Calculated properties

formula, space group, case, functional, result
rhombohedral Hf2Si4C5, R-3m, lattice parameters set to Ta2Si4C5 values, LDA, electronic DOS in a window of about ±0.4 eV centered on the Fermi energy 0.194 states/eV per atom
orthorhombic Fe2CoNi, Amm2, -, PBE, electronic DOS in a window of about ±0.4 eV centered on the Fermi energy 0.984 states/eV per atom; spin polarization P close to the Fermi level -54.09 %; largest local magnetic moment (spin contribution) 2.707 μ_B
orthorhombic Ti2NbN3, Pmmm, [001]–[010] shear strain: +1.5%, vdW-DF, electronic DOS in a window of about ±0.4 eV centered on the Fermi energy 0.452 states/eV per atom
orthorhombic IrPtSi2, Pmm2, lattice parameters set to IrNiSi2 values, PBEsol, electronic DOS in a window of about ±0.4 eV centered on the Fermi energy 0.273 states/eV per atom